[PBEsol] Mg₂SnGeO₆ in No. 146, Sn_Mg× center (site 2 of 2), 40-atom cell: calculated width of the largest electronic gap close to E_F = 2.217 eV, calculated energy gap between occupied and unoccupied states = 1.238 eV